When intermetallic LaPrNi₄In₂ (C2/m) is calculated with GGA-PBEsol, the average nearest-neighbor distance around Pr (CN = 13) is 3.102 Å and the average nearest-neighbor distance around La (CN = 13) is 3.123 Å.
When In6 La1 Mg2 Pr1 Pt2 (Pmm2) is calculated with GGA-PBEsol, the average nearest-neighbor distance around Pr (CN = 13) is 3.403 Å.